orthorhombic Sr₃TeS₂ in Immm, orthorhombic, self-trapped electron
functional: r2SCAN+rVV10
remark: no self-trapped carrier was found
EST: 0.00 eV